3C-silicon carbide (F-43m), Mn_Si center, 3C polytype, charge +1, spin 1, about Td symmetry, nucleus: Si with 4 C at 1.88 to 1.89 Å, 5.35 Å from the atom with the most spin, mean of 12 alike
functional: DD-PBE0 on HSE06 geometries
remark: may be spin-contaminated; the isotropic part lacks core polarization
Fermi-contact hyperfine coupling a for silicon-29: -0.35 MHz
silicon-29 dipolar hyperfine coupling constant (A∥ − A_iso)/2: -0.12 MHz